First-principles data

Task: estimate the DFT (r2SCAN) result for LaAu₃Si₂ (P6/mmm) (remark: the magnetic order is undecided).
Answer: max. atomic moment 0.14 μ_B, μ_0M 0.03 T, absolute DOS spin polarization at E_F 16 % and energy gain of the FM state over the most stable alternative spin configuration -2 meV per magnetic atom

Q: What does HSE06+D3 give for monoclinic LaVO₄?
A: The magnetization M is 0.00 μ_B/atom.

Task: estimate the r2SCAN+rVV10 result for Mg₄Te₃S (Pmm2).
Answer: mean atomic volume 30.3 Å³/atom

Q: What does r2SCAN+U give for ZnMnTeO6 (P-31c)?
A: The ρ is 5.92 g/cm^3 and the E_compound − E_competing phases is -12 meV atom⁻¹.

Task: estimate the DFT (r2SCAN) result for the (011̄5) face of NiPtF₆ (R3̄).
Answer: surface energy γ 0.76 J/m^2

Q: What does r2SCAN+rVV10 give for Mg₃CdSe₄ (Pmn2₁) (temperature: 300)?
A: The phonon thermal conductivity along the c axis at 300 K from r2SCAN Boltzmann transport calculations is 6.61 W/(m K).

Task: estimate the DFT (r2SCAN) result for Ga₃O₃N (R3̄m).
Answer: lattice thermal conductivity along the a axis at 300 K from the Boltzmann transport equation with r2SCAN 15.08 W/(m K), b-axis κ_l at T = 300 K obtained by solving the BTE with the r²SCAN functional 15.08 W/(m K), phonon thermal conductivity along the c axis at 300 K from r2SCAN Boltzmann transport calculations 15.62 W/(m K), phonon mean-free-path at a normalised accumulated thermal conductivity of 0.5 at 300 K (Peierls–Boltzmann equation, r²SCAN) 124.2 nm, direction-averaged phonon thermal conductivity of the isotopically pure crystal at 300 K from the Boltzmann transport equation with r2SCAN 15.39 W/(m K) and fractional four-phonon contribution to the inverse lifetime of heat-carrying phonons at 300 K from Boltzmann transport theory at the r2SCAN level 8.8 %

Q: What does DFT (r2SCAN) give for Ca₁₁(CN₂)₂N₆ (P4₂/mnm)?
A: The mean atomic volume is 16.3 Å³/atom.

Q: What does DFT (r2SCAN) give for Sc₂Si₂O₇ (P2₁/m)?
A: The magnetization M is 0.00 μ_B/atom.

Task: estimate the DFT (r2SCAN) result for the (001) face of WRh₆Sn (P4/mmm).
Answer: surface energy γ 1.84 J/m^2

Q: What does DFT (r2SCAN) give for SrBi3O7 (Pnma)?
A: The calculated band gap is 0.00 eV.

Task: estimate the r2SCAN+DMFT at 600 K with a fixed double counting result for ScMn₆Sn₄Ge₂ (P6/mmm).
Answer: resistivity change with the assumed scattering rate scaled by 0.1 1 %, DMFT power factor in the paramagnetic state at 600 K 0.1 μW/(cm K²) and DMFT-calculated κ_el at 600 K 6.36 W/(m K)